## RhO(acac)* → Rh(acac)* + O* on the Rh(100) surface, acac: acetylacetonate
RPBE//rev-vdW-DF2 results
activation barrier from the adsorbed reactant: 0.64 eV

## reaction Ir(cod)(Cp)* → Ir(cyclo[CCH2CH2CHCHCH2CH2CH])(Cp)* + H* on Ir(211) precovered with 7.7 CO per nm², 1.82 nm² cell, cod: 1,5-cyclooctadiene
optB88-vdW//rev-vdW-DF2 results
remark: the same calculation in rev-vdW-DF2 missed its lab check on clean surfaces' barriers
activation barrier from the adsorbed reactant: 0.68 eV